Simulation summary

According to DFT (r2SCAN), Nb2Ti2CN3 (P2/m, no. 10) has a total EPC strength λ of 0.712 and a 300 K electron mean free path of 3.215 nm.
According to hybrid DFT (HSE06), In3GaP3Sb (Pmm2, no. 25) has a formation energy per atom of -0.3 eV atom⁻¹.
At the DFT (PBEsol) level, Mg2Pb4Se5Te (P3m1) shows a hole conductivity effective mass (directional harmonic mean) of 0.686 mₑ.
According to SevenNet-0 (machine-learned potential), Mg2HgZn5Se8 (P3m1) (+1.5% uniaxial strain along [11-20]) (remark: without LO-TO splitting) has a highest optical phonon frequency at Γ of 276 cm^-1.
At the MACE-MPA-0 (machine-learned potential) level, CoAuSn2 (P-3m1, no. 164) shows a lowest Γ-point phonon frequency excluding acoustic modes (imaginary reported as negative) of 86.52 cm^-1.
At the SevenNet-l3i5 (machine-learned potential) level, KZrNO5 (C2/c, no. 15) shows a V/N of 13 A^3/atom.
At the HSEsol level, Au2CdSiSe4 (I-42m) shows a V/N of 24 A^3/atom.
According to r2SCAN50, BaSrCaF6 (Imm2) (remark: doubtful: it includes the strain energy of another functional's geometry) has an E_mix (ref. Ba2CaF6 and Sr2CaF6, both Immm) of 10.50 meV per atom.